Computed values

- Si(100)-(2×1) with H-Si-Si-H surface dimers (one H per dimer atom), bis(ethylbenzene)molybdenum adsorbed, 1.18 nm² supercell: optB88-vdW//r2SCAN+rVV10 (remark: not checked against measurements; a structure isn't fully relaxed; an electron probably moves on adsorption; crowded by its periodic images) adsorption energy of the intact molecule, negative when bound -0.97 eV